Relaxed structures from a DFT study of these cases:
- a 2-atom Mg cluster on Ir(111)
- a single Mg adatom on Ir(111)
- a 3-atom Mg cluster on Ir(111)
- a 4-atom Mg cluster on Ir(111)
- a 5-atom Mg cluster on Ir(111)
- a 6-atom Mg cluster on Ir(111)

They can include metastable forms and reference structures, such as a clean host or a free molecule. Learned potentials proposed many of the starting structures, and made any amorphous part.

A slab (Ir64Mg), relaxed in r2SCAN+rVV10 with the first 32 atoms held:
65
Lattice="10.8442 0 0 5.4221 9.3913 0 0 0 25.1" pbc="T T F"
Ir 1.356 0.783 2
Ir 4.067 0.783 2
Ir 6.778 0.783 2
Ir 9.489 0.783 2
Ir 2.711 3.13 2
Ir 5.422 3.13 2
Ir 8.133 3.13 2
Ir 10.844 3.13 2
Ir 4.067 5.478 2
Ir 6.778 5.478 2
Ir 9.489 5.478 2
Ir 12.2 5.478 2
Ir 5.422 7.826 2
Ir 8.133 7.826 2
Ir 10.844 7.826 2
Ir 13.555 7.826 2
Ir 2.711 1.565 4.214
Ir 5.422 1.565 4.214
Ir 8.133 1.565 4.214
Ir 10.844 1.565 4.214
Ir 4.067 3.913 4.214
Ir 6.778 3.913 4.214
Ir 9.489 3.913 4.214
Ir 12.2 3.913 4.214
Ir 5.422 6.261 4.214
Ir 8.133 6.261 4.214
Ir 10.844 6.261 4.214
Ir 13.555 6.261 4.214
Ir 6.778 8.609 4.214
Ir 9.489 8.609 4.214
Ir 12.2 8.609 4.214
Ir 14.911 8.609 4.214
Ir 10.843 0.001 6.39
Ir 4.06 2.35 6.399
Ir 6.782 2.351 6.399
Ir 9.489 2.354 6.392
Ir 12.197 2.354 6.392
Ir 5.421 4.696 6.395
Ir 8.139 4.692 6.392
Ir 10.843 4.694 6.419
Ir 13.547 4.692 6.392
Ir 6.777 7.042 6.39
Ir 9.493 7.038 6.392
Ir 12.192 7.038 6.392
Ir 14.908 7.042 6.39
Ir 8.131 9.39 6.395
Ir 10.843 9.385 6.399
Ir 13.554 9.39 6.396
Ir 1.359 0.777 8.567
Ir 4.068 0.784 8.568
Ir 6.778 0.784 8.568
Ir 9.486 0.778 8.567
Ir 2.722 3.125 8.573
Ir 5.423 3.13 8.568
Ir 8.125 3.126 8.574
Ir 10.845 3.069 8.591
Ir 4.073 5.478 8.567
Ir 6.772 5.479 8.567
Ir 9.436 5.51 8.59
Ir 12.253 5.509 8.59
Ir 5.423 7.827 8.562
Ir 8.13 7.832 8.567
Ir 10.845 7.838 8.573
Ir 13.559 7.832 8.567
Mg 10.843 4.696 10.627

A slab (Ir64Mg), relaxed in r2SCAN+rVV10 with the first 32 atoms held:
65
Lattice="10.8442 0 0 5.4221 9.3913 0 0 0 25.1" pbc="T T F"
Ir 1.356 0.783 2
Ir 4.067 0.783 2
Ir 6.778 0.783 2
Ir 9.489 0.783 2
Ir 2.711 3.13 2
Ir 5.422 3.13 2
Ir 8.133 3.13 2
Ir 10.844 3.13 2
Ir 4.067 5.478 2
Ir 6.778 5.478 2
Ir 9.489 5.478 2
Ir 12.2 5.478 2
Ir 5.422 7.826 2
Ir 8.133 7.826 2
Ir 10.844 7.826 2
Ir 13.555 7.826 2
Ir 2.711 1.565 4.214
Ir 5.422 1.565 4.214
Ir 8.133 1.565 4.214
Ir 10.844 1.565 4.214
Ir 4.067 3.913 4.214
Ir 6.778 3.913 4.214
Ir 9.489 3.913 4.214
Ir 12.2 3.913 4.214
Ir 5.422 6.261 4.214
Ir 8.133 6.261 4.214
Ir 10.844 6.261 4.214
Ir 13.555 6.261 4.214
Ir 6.778 8.609 4.214
Ir 9.489 8.609 4.214
Ir 12.2 8.609 4.214
Ir 14.911 8.609 4.214
Ir 2.716 0.001 6.396
Ir 10.838 0.001 6.396
Ir 1.355 2.348 6.39
Ir 4.068 2.342 6.396
Ir 6.777 2.347 6.383
Ir 9.486 2.342 6.396
Ir 5.421 4.695 6.396
Ir 8.134 4.695 6.396
Ir 10.847 4.7 6.396
Ir 13.551 4.7 6.395
Ir 4.066 7.043 6.383
Ir 6.777 7.045 6.396
Ir 9.489 7.044 6.383
Ir 12.199 7.052 6.406
Ir 10.851 9.387 6.406
Ir 13.547 9.387 6.406
Ir 1.355 0.782 8.566
Ir 4.055 0.789 8.578
Ir 6.777 0.827 8.591
Ir 9.499 0.788 8.578
Ir 2.711 3.13 8.565
Ir 5.421 3.136 8.565
Ir 8.133 3.136 8.565
Ir 10.844 3.13 8.565
Ir 4.071 5.475 8.565
Ir 6.778 5.478 8.568
Ir 9.484 5.475 8.565
Ir 12.199 5.465 8.578
Ir 5.427 7.824 8.565
Ir 8.128 7.824 8.565
Ir 10.805 7.804 8.592
Ir 13.594 7.804 8.591
Mg 12.2 8.607 10.651

A slab (Ir64Mg), relaxed in RPBE with the first 32 atoms held:
65
Lattice="10.9924 0 0 5.4962 9.5197 0 0 0 25.4431" pbc="T T F"
Ir 1.375 0.794 2.027
Ir 4.122 0.794 2.027
Ir 6.871 0.794 2.027
Ir 9.619 0.794 2.027
Ir 2.748 3.173 2.027
Ir 5.496 3.173 2.027
Ir 8.244 3.173 2.027
Ir 10.992 3.173 2.027
Ir 4.122 5.553 2.027
Ir 6.871 5.553 2.027
Ir 9.619 5.553 2.027
Ir 12.367 5.553 2.027
Ir 5.496 7.933 2.027
Ir 8.244 7.933 2.027
Ir 10.992 7.933 2.027
Ir 13.74 7.933 2.027
Ir 2.748 1.586 4.272
Ir 5.496 1.586 4.272
Ir 8.244 1.586 4.272
Ir 10.992 1.586 4.272
Ir 4.122 3.966 4.272
Ir 6.871 3.966 4.272
Ir 9.619 3.966 4.272
Ir 12.367 3.966 4.272
Ir 5.496 6.347 4.272
Ir 8.244 6.347 4.272
Ir 10.992 6.347 4.272
Ir 13.74 6.347 4.272
Ir 6.871 8.727 4.272
Ir 9.619 8.727 4.272
Ir 12.367 8.727 4.272
Ir 15.115 8.727 4.272
Ir 0.001 0.001 6.474
Ir 2.749 0 6.479
Ir 8.245 0 6.478
Ir 4.118 2.384 6.481
Ir 6.875 2.383 6.481
Ir 9.621 2.388 6.478
Ir 12.365 2.388 6.478
Ir 5.497 4.761 6.478
Ir 8.252 4.758 6.478
Ir 10.993 4.76 6.503
Ir 13.734 4.758 6.478
Ir 4.122 7.14 6.474
Ir 6.871 7.14 6.474
Ir 9.625 7.135 6.478
Ir 12.362 7.135 6.478
Ir 10.993 9.514 6.481
Ir 1.377 0.787 8.68
Ir 4.122 0.793 8.681
Ir 6.869 0.793 8.681
Ir 9.615 0.787 8.68
Ir 10.992 3.109 8.705
Ir 2.759 3.167 8.685
Ir 5.496 3.172 8.681
Ir 8.233 3.167 8.685
Ir 4.129 5.553 8.68
Ir 6.863 5.553 8.679
Ir 9.563 5.585 8.705
Ir 12.422 5.585 8.706
Ir 5.496 7.933 8.675
Ir 8.24 7.939 8.68
Ir 10.992 7.946 8.685
Ir 13.744 7.939 8.68
Mg 10.992 4.759 10.781

A slab (Ir64Mg), relaxed in PBEsol with the first 32 atoms held:
65
Lattice="10.834 0 0 5.417 9.3825 0 0 0 25.0764" pbc="T T F"
Ir 1.355 0.782 1.998
Ir 4.063 0.782 1.998
Ir 6.772 0.782 1.998
Ir 9.48 0.782 1.998
Ir 2.708 3.127 1.998
Ir 5.417 3.127 1.998
Ir 8.125 3.127 1.998
Ir 10.834 3.127 1.998
Ir 4.063 5.473 1.998
Ir 6.772 5.473 1.998
Ir 9.48 5.473 1.998
Ir 12.188 5.473 1.998
Ir 5.417 7.819 1.998
Ir 8.125 7.819 1.998
Ir 10.834 7.819 1.998
Ir 13.542 7.819 1.998
Ir 2.708 1.564 4.21
Ir 5.417 1.564 4.21
Ir 8.125 1.564 4.21
Ir 10.834 1.564 4.21
Ir 4.063 3.909 4.21
Ir 6.772 3.909 4.21
Ir 9.48 3.909 4.21
Ir 12.189 3.909 4.21
Ir 5.417 6.255 4.21
Ir 8.125 6.255 4.21
Ir 10.834 6.255 4.21
Ir 13.542 6.255 4.21
Ir 6.772 8.601 4.21
Ir 9.48 8.601 4.21
Ir 12.188 8.601 4.21
Ir 14.897 8.601 4.21
Ir 0.001 0.001 6.387
Ir 2.709 0.001 6.39
Ir 8.126 0 6.39
Ir 4.059 2.349 6.393
Ir 6.776 2.348 6.393
Ir 9.481 2.352 6.39
Ir 12.188 2.352 6.39
Ir 5.418 4.691 6.39
Ir 8.132 4.689 6.39
Ir 10.835 4.692 6.41
Ir 13.537 4.69 6.39
Ir 4.063 7.037 6.387
Ir 6.772 7.037 6.387
Ir 9.485 7.033 6.39
Ir 12.184 7.033 6.39
Ir 10.835 9.378 6.393
Ir 1.357 0.775 8.558
Ir 4.063 0.782 8.559
Ir 6.77 0.782 8.559
Ir 9.476 0.775 8.558
Ir 2.718 3.121 8.564
Ir 5.416 3.126 8.559
Ir 8.115 3.121 8.563
Ir 10.834 3.071 8.577
Ir 4.07 5.473 8.558
Ir 6.764 5.473 8.558
Ir 9.431 5.501 8.578
Ir 12.237 5.501 8.578
Ir 5.417 7.819 8.555
Ir 8.121 7.824 8.558
Ir 10.833 7.83 8.564
Ir 13.546 7.825 8.558
Mg 10.833 4.69 10.634

A slab (Ir64Mg2), relaxed in r2SCAN+rVV10 with the first 32 atoms held:
66
Lattice="10.8442 0 0 5.4221 9.3913 0 0 0 25.1" pbc="T T F"
Ir 1.356 0.783 2
Ir 4.067 0.783 2
Ir 6.778 0.783 2
Ir 9.489 0.783 2
Ir 2.711 3.13 2
Ir 5.422 3.13 2
Ir 8.133 3.13 2
Ir 10.844 3.13 2
Ir 4.067 5.478 2
Ir 6.778 5.478 2
Ir 9.489 5.478 2
Ir 12.2 5.478 2
Ir 5.422 7.826 2
Ir 8.133 7.826 2
Ir 10.844 7.826 2
Ir 13.555 7.826 2
Ir 2.711 1.565 4.214
Ir 5.422 1.565 4.214
Ir 8.133 1.565 4.214
Ir 10.844 1.565 4.214
Ir 4.067 3.913 4.214
Ir 6.778 3.913 4.214
Ir 9.489 3.913 4.214
Ir 12.2 3.913 4.214
Ir 5.422 6.261 4.214
Ir 8.133 6.261 4.214
Ir 10.844 6.261 4.214
Ir 13.555 6.261 4.214
Ir 6.778 8.609 4.214
Ir 9.489 8.609 4.214
Ir 12.2 8.609 4.214
Ir 14.911 8.609 4.214
Ir 8.126 0 6.394
Ir 1.355 2.339 6.396
Ir 6.774 2.342 6.394
Ir 9.486 2.346 6.392
Ir 4.066 2.351 6.38
Ir 2.715 4.698 6.399
Ir 5.42 4.699 6.391
Ir 8.135 4.705 6.393
Ir 10.836 4.7 6.396
Ir 4.069 7.04 6.391
Ir 6.78 7.045 6.416
Ir 12.202 7.041 6.38
Ir 9.478 7.051 6.413
Ir 5.431 9.388 6.393
Ir 8.134 9.379 6.413
Ir 10.834 9.386 6.404
Ir 1.34 0.803 8.577
Ir 4.066 0.831 8.583
Ir 6.787 0.788 8.575
Ir 9.485 0.788 8.566
Ir 2.711 3.135 8.565
Ir 5.419 3.13 8.563
Ir 8.136 3.125 8.565
Ir 10.845 3.131 8.565
Ir 6.776 5.412 8.584
Ir 4.059 5.474 8.576
Ir 9.499 5.454 8.577
Ir 12.204 5.475 8.565
Ir 8.144 7.832 8.65
Ir 10.886 7.802 8.583
Ir 13.553 7.823 8.564
Ir 5.364 7.858 8.583
Mg 6.676 6.986 10.653
Mg 9.598 8.672 10.678

A slab (Ir64Mg2), relaxed in r2SCAN+rVV10 with the first 32 atoms held:
66
Lattice="10.8442 0 0 5.4221 9.3913 0 0 0 25.1" pbc="T T F"
Ir 1.356 0.783 2
Ir 4.067 0.783 2
Ir 6.778 0.783 2
Ir 9.489 0.783 2
Ir 2.711 3.13 2
Ir 5.422 3.13 2
Ir 8.133 3.13 2
Ir 10.844 3.13 2
Ir 4.067 5.478 2
Ir 6.778 5.478 2
Ir 9.489 5.478 2
Ir 12.2 5.478 2
Ir 5.422 7.826 2
Ir 8.133 7.826 2
Ir 10.844 7.826 2
Ir 13.555 7.826 2
Ir 2.711 1.565 4.214
Ir 5.422 1.565 4.214
Ir 8.133 1.565 4.214
Ir 10.844 1.565 4.214
Ir 4.067 3.913 4.214
Ir 6.778 3.913 4.214
Ir 9.489 3.913 4.214
Ir 12.2 3.913 4.214
Ir 5.422 6.261 4.214
Ir 8.133 6.261 4.214
Ir 10.844 6.261 4.214
Ir 13.555 6.261 4.214
Ir 6.778 8.609 4.214
Ir 9.489 8.609 4.214
Ir 12.2 8.609 4.214
Ir 14.911 8.609 4.214
Ir 1.355 2.327 6.41
Ir 4.059 2.346 6.385
Ir 6.777 2.347 6.389
Ir 9.496 2.346 6.385
Ir 2.71 4.69 6.397
Ir 5.422 4.697 6.392
Ir 8.133 4.697 6.392
Ir 10.845 4.69 6.397
Ir 12.2 7.049 6.403
Ir 6.777 7.058 6.386
Ir 9.486 7.051 6.396
Ir 14.913 7.051 6.396
Ir 5.43 9.39 6.423
Ir 8.125 9.39 6.423
Ir 10.841 9.387 6.39
Ir 13.558 9.387 6.39
Ir 4.128 0.822 8.572
Ir 6.777 0.781 8.565
Ir 9.427 0.822 8.572
Ir 2.716 3.143 8.569
Ir 5.425 3.138 8.561
Ir 8.13 3.138 8.561
Ir 10.839 3.143 8.57
Ir 4.062 5.47 8.568
Ir 6.778 5.469 8.564
Ir 9.493 5.47 8.568
Ir 12.2 5.477 8.569
Ir 5.418 7.758 8.59
Ir 8.137 7.758 8.59
Ir 10.853 7.822 8.576
Ir 13.547 7.821 8.577
Ir 1.355 0.812 8.665
Mg 8.354 9.366 10.664
Mg 16.043 9.364 10.665

A slab (Ir64Mg2), relaxed in r2SCAN+rVV10 with the first 32 atoms held:
66
Lattice="10.8442 0 0 5.4221 9.3913 0 0 0 25.1" pbc="T T F"
Ir 1.356 0.783 2
Ir 4.067 0.783 2
Ir 6.778 0.783 2
Ir 9.489 0.783 2
Ir 2.711 3.13 2
Ir 5.422 3.13 2
Ir 8.133 3.13 2
Ir 10.844 3.13 2
Ir 4.067 5.478 2
Ir 6.778 5.478 2
Ir 9.489 5.478 2
Ir 12.2 5.478 2
Ir 5.422 7.826 2
Ir 8.133 7.826 2
Ir 10.844 7.826 2
Ir 13.555 7.826 2
Ir 2.711 1.565 4.214
Ir 5.422 1.565 4.214
Ir 8.133 1.565 4.214
Ir 10.844 1.565 4.214
Ir 4.067 3.913 4.214
Ir 6.778 3.913 4.214
Ir 9.489 3.913 4.214
Ir 12.2 3.913 4.214
Ir 5.422 6.261 4.214
Ir 8.133 6.261 4.214
Ir 10.844 6.261 4.214
Ir 13.555 6.261 4.214
Ir 6.778 8.609 4.214
Ir 9.489 8.609 4.214
Ir 12.2 8.609 4.214
Ir 14.911 8.609 4.214
Ir -0.001 -0.001 6.392
Ir 2.712 0 6.388
Ir 5.427 -0.001 6.39
Ir 6.772 2.345 6.404
Ir 4.069 2.352 6.39
Ir 9.493 2.351 6.397
Ir 12.197 2.355 6.384
Ir 5.415 4.694 6.395
Ir 8.138 4.698 6.397
Ir 10.862 4.706 6.41
Ir 13.553 4.703 6.422
Ir 6.777 7.043 6.392
Ir 9.494 7.037 6.385
Ir 12.204 7.037 6.423
Ir 14.898 7.036 6.386
Ir 13.55 9.385 6.395
Ir 1.35 0.777 8.56
Ir 4.067 0.782 8.564
Ir 6.777 0.792 8.576
Ir 9.494 0.79 8.568
Ir 2.706 3.055 8.57
Ir 5.431 3.125 8.577
Ir 8.133 3.131 8.568
Ir 10.836 3.119 8.57
Ir 4.129 5.51 8.589
Ir 6.788 5.479 8.568
Ir 9.476 5.476 8.57
Ir 5.429 7.831 8.564
Ir 8.126 7.824 8.561
Ir 10.779 7.86 8.573
Ir 13.613 7.863 8.59
Ir 12.175 5.462 8.665
Mg 2.856 4.512 10.661
Mg 12.109 7.233 10.66

A slab (Ir64Mg2), relaxed in RPBE with the first 32 atoms held:
66
Lattice="10.9924 0 0 5.4962 9.5197 0 0 0 25.4431" pbc="T T F"
Ir 1.375 0.794 2.027
Ir 4.122 0.794 2.027
Ir 6.871 0.794 2.027
Ir 9.619 0.794 2.027
Ir 2.748 3.173 2.027
Ir 5.496 3.173 2.027
Ir 8.244 3.173 2.027
Ir 10.992 3.173 2.027
Ir 4.122 5.553 2.027
Ir 6.871 5.553 2.027
Ir 9.619 5.553 2.027
Ir 12.367 5.553 2.027
Ir 5.496 7.933 2.027
Ir 8.244 7.933 2.027
Ir 10.992 7.933 2.027
Ir 13.74 7.933 2.027
Ir 2.748 1.586 4.272
Ir 5.496 1.586 4.272
Ir 8.244 1.586 4.272
Ir 10.992 1.586 4.272
Ir 4.122 3.966 4.272
Ir 6.871 3.966 4.272
Ir 9.619 3.966 4.272
Ir 12.367 3.966 4.272
Ir 5.496 6.347 4.272
Ir 8.244 6.347 4.272
Ir 10.992 6.347 4.272
Ir 13.74 6.347 4.272
Ir 6.871 8.727 4.272
Ir 9.619 8.727 4.272
Ir 12.367 8.727 4.272
Ir 15.115 8.727 4.272
Ir 8.24 0.001 6.478
Ir 1.377 2.373 6.478
Ir 4.125 2.381 6.467
Ir 6.869 2.375 6.478
Ir 9.619 2.38 6.476
Ir 2.754 4.763 6.481
Ir 5.496 4.764 6.475
Ir 8.247 4.772 6.48
Ir 10.988 4.765 6.479
Ir 4.126 7.137 6.475
Ir 6.875 7.143 6.501
Ir 9.61 7.148 6.497
Ir 12.368 7.141 6.467
Ir 5.508 9.516 6.48
Ir 8.248 9.508 6.497
Ir 10.986 9.516 6.489
Ir 1.356 0.815 8.689
Ir 4.124 0.842 8.702
Ir 6.88 0.799 8.69
Ir 9.614 0.798 8.679
Ir 2.746 3.176 8.677
Ir 5.493 3.173 8.675
Ir 8.246 3.167 8.679
Ir 10.993 3.174 8.678
Ir 4.112 5.547 8.687
Ir 6.867 5.487 8.7
Ir 9.629 5.527 8.689
Ir 12.368 5.55 8.677
Ir 11.035 7.91 8.702
Ir 13.739 7.93 8.675
Ir 5.437 7.964 8.701
Ir 8.256 7.939 8.751
Mg 6.792 7.094 10.814
Mg 9.703 8.775 10.841

A slab (Ir64Mg2), relaxed in PBEsol with the first 32 atoms held:
66
Lattice="10.834 0 0 5.417 9.3825 0 0 0 25.0764" pbc="T T F"
Ir 1.355 0.782 1.998
Ir 4.063 0.782 1.998
Ir 6.772 0.782 1.998
Ir 9.48 0.782 1.998
Ir 2.708 3.127 1.998
Ir 5.417 3.127 1.998
Ir 8.125 3.127 1.998
Ir 10.834 3.127 1.998
Ir 4.063 5.473 1.998
Ir 6.772 5.473 1.998
Ir 9.48 5.473 1.998
Ir 12.188 5.473 1.998
Ir 5.417 7.819 1.998
Ir 8.125 7.819 1.998
Ir 10.834 7.819 1.998
Ir 13.542 7.819 1.998
Ir 2.708 1.564 4.21
Ir 5.417 1.564 4.21
Ir 8.125 1.564 4.21
Ir 10.834 1.564 4.21
Ir 4.063 3.909 4.21
Ir 6.772 3.909 4.21
Ir 9.48 3.909 4.21
Ir 12.189 3.909 4.21
Ir 5.417 6.255 4.21
Ir 8.125 6.255 4.21
Ir 10.834 6.255 4.21
Ir 13.542 6.255 4.21
Ir 6.772 8.601 4.21
Ir 9.48 8.601 4.21
Ir 12.188 8.601 4.21
Ir 14.897 8.601 4.21
Ir 8.121 0.001 6.391
Ir 1.357 2.34 6.391
Ir 4.064 2.347 6.378
Ir 6.77 2.341 6.391
Ir 9.48 2.346 6.389
Ir 2.714 4.694 6.392
Ir 5.417 4.695 6.387
Ir 8.129 4.701 6.391
Ir 10.83 4.696 6.391
Ir 4.066 7.034 6.387
Ir 6.776 7.04 6.409
Ir 9.472 7.044 6.407
Ir 12.191 7.037 6.379
Ir 5.427 9.381 6.391
Ir 8.127 9.372 6.407
Ir 10.828 9.379 6.399
Ir 1.338 0.802 8.569
Ir 4.063 0.828 8.573
Ir 6.78 0.787 8.569
Ir 9.475 0.788 8.558
Ir 2.706 3.132 8.556
Ir 5.413 3.127 8.555
Ir 8.128 3.12 8.558
Ir 10.834 3.128 8.557
Ir 6.769 5.411 8.572
Ir 9.489 5.449 8.569
Ir 4.053 5.468 8.565
Ir 12.191 5.469 8.556
Ir 5.362 7.848 8.572
Ir 8.136 7.824 8.627
Ir 10.874 7.796 8.573
Ir 13.541 7.816 8.554
Mg 6.676 6.982 10.655
Mg 9.582 8.66 10.679

A slab (Ir64Mg3), relaxed in r2SCAN+rVV10 with the first 32 atoms held:
67
Lattice="10.8442 0 0 5.4221 9.3913 0 0 0 25.1" pbc="T T F"
Ir 1.356 0.783 2
Ir 4.067 0.783 2
Ir 6.778 0.783 2
Ir 9.489 0.783 2
Ir 2.711 3.13 2
Ir 5.422 3.13 2
Ir 8.133 3.13 2
Ir 10.844 3.13 2
Ir 4.067 5.478 2
Ir 6.778 5.478 2
Ir 9.489 5.478 2
Ir 12.2 5.478 2
Ir 5.422 7.826 2
Ir 8.133 7.826 2
Ir 10.844 7.826 2
Ir 13.555 7.826 2
Ir 2.711 1.565 4.214
Ir 5.422 1.565 4.214
Ir 8.133 1.565 4.214
Ir 10.844 1.565 4.214
Ir 4.067 3.913 4.214
Ir 6.778 3.913 4.214
Ir 9.489 3.913 4.214
Ir 12.2 3.913 4.214
Ir 5.422 6.261 4.214
Ir 8.133 6.261 4.214
Ir 10.844 6.261 4.214
Ir 13.555 6.261 4.214
Ir 6.778 8.609 4.214
Ir 9.489 8.609 4.214
Ir 12.2 8.609 4.214
Ir 14.911 8.609 4.214
Ir 2.708 0.004 6.389
Ir 5.423 0.004 6.388
Ir 1.36 2.35 6.392
Ir 4.065 2.361 6.426
Ir 6.771 2.35 6.392
Ir 9.487 2.352 6.401
Ir 2.722 4.688 6.426
Ir 5.408 4.687 6.426
Ir 8.129 4.69 6.388
Ir 10.846 4.69 6.389
Ir 4.065 7.036 6.392
Ir 6.771 7.043 6.388
Ir 9.487 7.043 6.388
Ir 12.203 7.042 6.388
Ir 5.425 9.388 6.401
Ir 13.549 9.388 6.401
Ir 4.067 0.723 8.577
Ir 1.347 0.774 8.572
Ir 6.788 0.773 8.571
Ir 9.49 0.783 8.567
Ir 2.674 3.109 8.631
Ir 5.46 3.108 8.632
Ir 8.148 3.127 8.571
Ir 10.832 3.127 8.572
Ir 4.066 5.523 8.632
Ir 6.83 5.508 8.575
Ir 9.489 5.478 8.562
Ir 12.148 5.508 8.577
Ir 5.427 7.84 8.571
Ir 8.134 7.826 8.562
Ir 10.845 7.826 8.562
Ir 13.553 7.839 8.571
Mg 4.063 2.143 10.73
Mg 5.6 4.798 10.729
Mg 13.377 4.798 10.73

A slab (Ir64Mg3), relaxed in RPBE with the first 32 atoms held:
67
Lattice="10.9924 0 0 5.4962 9.5197 0 0 0 25.4431" pbc="T T F"
Ir 1.375 0.794 2.027
Ir 4.122 0.794 2.027
Ir 6.871 0.794 2.027
Ir 9.619 0.794 2.027
Ir 2.748 3.173 2.027
Ir 5.496 3.173 2.027
Ir 8.244 3.173 2.027
Ir 10.992 3.173 2.027
Ir 4.122 5.553 2.027
Ir 6.871 5.553 2.027
Ir 9.619 5.553 2.027
Ir 12.367 5.553 2.027
Ir 5.496 7.933 2.027
Ir 8.244 7.933 2.027
Ir 10.992 7.933 2.027
Ir 13.74 7.933 2.027
Ir 2.748 1.586 4.272
Ir 5.496 1.586 4.272
Ir 8.244 1.586 4.272
Ir 10.992 1.586 4.272
Ir 4.122 3.966 4.272
Ir 6.871 3.966 4.272
Ir 9.619 3.966 4.272
Ir 12.367 3.966 4.272
Ir 5.496 6.347 4.272
Ir 8.244 6.347 4.272
Ir 10.992 6.347 4.272
Ir 13.74 6.347 4.272
Ir 6.871 8.727 4.272
Ir 9.619 8.727 4.272
Ir 12.367 8.727 4.272
Ir 15.115 8.727 4.272
Ir 2.748 0.005 6.474
Ir 5.498 0.006 6.475
Ir 1.379 2.383 6.476
Ir 4.122 2.396 6.512
Ir 6.866 2.383 6.476
Ir 9.619 2.385 6.482
Ir 2.762 4.752 6.512
Ir 5.484 4.753 6.512
Ir 8.241 4.758 6.474
Ir 10.997 4.757 6.474
Ir 4.123 7.134 6.476
Ir 6.867 7.138 6.475
Ir 9.619 7.14 6.473
Ir 12.372 7.138 6.475
Ir 5.501 9.517 6.483
Ir 13.738 9.518 6.483
Ir 4.122 0.733 8.696
Ir 1.363 0.783 8.683
Ir 6.881 0.783 8.684
Ir 9.618 0.793 8.679
Ir 2.707 3.15 8.741
Ir 5.537 3.15 8.741
Ir 8.258 3.169 8.684
Ir 10.978 3.169 8.683
Ir 4.122 5.6 8.74
Ir 6.923 5.583 8.697
Ir 9.618 5.553 8.676
Ir 12.314 5.583 8.696
Ir 5.499 7.947 8.684
Ir 8.244 7.933 8.676
Ir 10.992 7.933 8.676
Ir 13.737 7.947 8.684
Mg 4.121 2.187 10.89
Mg 5.663 4.856 10.89
Mg 13.573 4.857 10.889

A slab (Ir64Mg3), relaxed in PBEsol with the first 32 atoms held:
67
Lattice="10.834 0 0 5.417 9.3825 0 0 0 25.0764" pbc="T T F"
Ir 1.355 0.782 1.998
Ir 4.063 0.782 1.998
Ir 6.772 0.782 1.998
Ir 9.48 0.782 1.998
Ir 2.708 3.127 1.998
Ir 5.417 3.127 1.998
Ir 8.125 3.127 1.998
Ir 10.834 3.127 1.998
Ir 4.063 5.473 1.998
Ir 6.772 5.473 1.998
Ir 9.48 5.473 1.998
Ir 12.188 5.473 1.998
Ir 5.417 7.819 1.998
Ir 8.125 7.819 1.998
Ir 10.834 7.819 1.998
Ir 13.542 7.819 1.998
Ir 2.708 1.564 4.21
Ir 5.417 1.564 4.21
Ir 8.125 1.564 4.21
Ir 10.834 1.564 4.21
Ir 4.063 3.909 4.21
Ir 6.772 3.909 4.21
Ir 9.48 3.909 4.21
Ir 12.189 3.909 4.21
Ir 5.417 6.255 4.21
Ir 8.125 6.255 4.21
Ir 10.834 6.255 4.21
Ir 13.542 6.255 4.21
Ir 6.772 8.601 4.21
Ir 9.48 8.601 4.21
Ir 12.188 8.601 4.21
Ir 14.897 8.601 4.21
Ir 2.707 0.004 6.386
Ir 5.42 0.005 6.386
Ir 1.359 2.348 6.39
Ir 6.767 2.349 6.391
Ir 9.48 2.35 6.394
Ir 4.063 2.359 6.418
Ir 2.72 4.685 6.418
Ir 5.406 4.685 6.418
Ir 8.124 4.688 6.386
Ir 10.837 4.688 6.385
Ir 4.064 7.032 6.39
Ir 6.768 7.037 6.386
Ir 9.48 7.037 6.386
Ir 12.194 7.037 6.386
Ir 5.421 9.381 6.394
Ir 13.541 9.381 6.394
Ir 4.063 0.724 8.566
Ir 1.344 0.771 8.563
Ir 6.781 0.771 8.563
Ir 9.479 0.782 8.558
Ir 2.673 3.107 8.615
Ir 5.452 3.107 8.614
Ir 8.139 3.124 8.563
Ir 10.82 3.124 8.563
Ir 4.063 5.513 8.614
Ir 6.821 5.502 8.567
Ir 9.48 5.473 8.555
Ir 12.139 5.502 8.566
Ir 5.42 7.832 8.563
Ir 8.125 7.819 8.556
Ir 10.834 7.819 8.555
Ir 13.539 7.832 8.563
Mg 4.061 2.142 10.73
Mg 5.593 4.793 10.73
Mg 13.366 4.793 10.73

A slab (Ir64Mg4), relaxed in r2SCAN+rVV10 with the first 32 atoms held:
68
Lattice="10.8442 0 0 5.4221 9.3913 0 0 0 25.1" pbc="T T F"
Ir 1.356 0.783 2
Ir 4.067 0.783 2
Ir 6.778 0.783 2
Ir 9.489 0.783 2
Ir 2.711 3.13 2
Ir 5.422 3.13 2
Ir 8.133 3.13 2
Ir 10.844 3.13 2
Ir 4.067 5.478 2
Ir 6.778 5.478 2
Ir 9.489 5.478 2
Ir 12.2 5.478 2
Ir 5.422 7.826 2
Ir 8.133 7.826 2
Ir 10.844 7.826 2
Ir 13.555 7.826 2
Ir 2.711 1.565 4.214
Ir 5.422 1.565 4.214
Ir 8.133 1.565 4.214
Ir 10.844 1.565 4.214
Ir 4.067 3.913 4.214
Ir 6.778 3.913 4.214
Ir 9.489 3.913 4.214
Ir 12.2 3.913 4.214
Ir 5.422 6.261 4.214
Ir 8.133 6.261 4.214
Ir 10.844 6.261 4.214
Ir 13.555 6.261 4.214
Ir 6.778 8.609 4.214
Ir 9.489 8.609 4.214
Ir 12.2 8.609 4.214
Ir 14.911 8.609 4.214
Ir 2.704 0.002 6.385
Ir 5.423 0.001 6.389
Ir 1.357 2.349 6.4
Ir 9.49 2.348 6.409
Ir 4.069 2.358 6.382
Ir 6.778 2.354 6.393
Ir 2.711 4.696 6.41
Ir 5.415 4.71 6.433
Ir 8.127 4.699 6.397
Ir 10.846 4.697 6.4
Ir 4.076 7.03 6.433
Ir 6.766 7.037 6.421
Ir 9.487 7.037 6.385
Ir 12.21 7.04 6.382
Ir 5.422 9.384 6.397
Ir 13.561 9.388 6.393
Ir 1.357 0.785 8.573
Ir 4.072 0.78 8.558
Ir 6.776 0.781 8.564
Ir 9.485 0.795 8.574
Ir 2.713 3.062 8.582
Ir 5.426 3.075 8.587
Ir 8.143 3.121 8.574
Ir 10.836 3.126 8.581
Ir 6.813 5.46 8.636
Ir 9.491 5.479 8.572
Ir 12.142 5.514 8.582
Ir 10.845 7.832 8.558
Ir 5.424 7.866 8.637
Ir 8.191 7.86 8.562
Ir 13.509 7.857 8.588
Ir 4.042 5.464 8.652
Mg 13.208 4.496 10.705
Mg 7.02 7.181 10.722
Mg 5.532 4.515 10.765
Mg 14.811 7.229 10.766
